First-principles data

a-Si₃N₄ surface bearing 4.3 NH₂ groups and 4.3 NH groups per nm², reaction N-H* + MoCl5 → N-MoCl4* + HCl at a full inhibitor layer of acetic acid (bound by AcOH + NH2* → C2H3O2* + NH3; 4.3 per nm²), less one molecule per cell,, cell footprint 1.16 nm², gas pressure set to 10 Pa; transition-state theory on r²SCAN+rVV10 (remark: not checked against measurements; a higher saddle may lie on the way; from a constrained structure, not a true saddle; its edge-sharing tetrahedra may be unusually reactive; one patch of a glass that a learned potential made; the slab has a lower form; with estimated vibrations); Arrhenius activation energy of the surface reaction starting from the adsorbed state at 400 °C: 0.44 eV; log10(A / s⁻¹) for the reaction from the adsorbed state at 400 °C: 13.2; log10 of the surface reaction rate constant relative to the adsorbed state, k in s⁻¹, T = 400 °C: 9.9; log10 of the reactive sticking probability at 400 °C: -0.2
amorphous SiO₂ surface with an OH density of 4.1 nm⁻², reaction O-H* + RuCp2 → O-Ru(C5H5)* + CpH (RuCp2 = bis(cyclopentadienyl)ruthenium) at a full inhibitor layer of (dimethylamino)trimethylsilane (bound by SiMe3(NMe2) + H* → SiC3H9* + C2H7N; 2.8 per nm²), cell footprint 1.45 nm², gas pressure set to 10 Pa; transition-state theory on rev-vdW-DF2//r²SCAN+rVV10 (remark: not checked against measurements; one patch of a glass that a learned potential made; the slab has a lower form; with estimated vibrations); Arrhenius activation energy of the surface reaction starting from the adsorbed state at 250 °C: 3.88 eV; log10 of the surface reaction rate constant relative to the adsorbed state, k in s⁻¹, T = 250 °C: -25.8; lg(k_rev/s⁻¹), T = 250 °C: 4.5; log10 of the reactive sticking probability at 250 °C: -38.9